* ZnCuCa2 in #160: r2SCAN+rVV10 Fermi-level density of states 0.58 per eV per atom
* NASICON-type CaHf4P6O24: DFT-r2SCAN valence-band separation E_v1 − E_v2 0.01 eV
* AgTaTi2 in #123: DFT-r2SCAN volume 17.5 Å3/atom
* MnTlLiCl4 in #11: r2SCAN+U+rVV10 average electron effective mass 1.80 m_e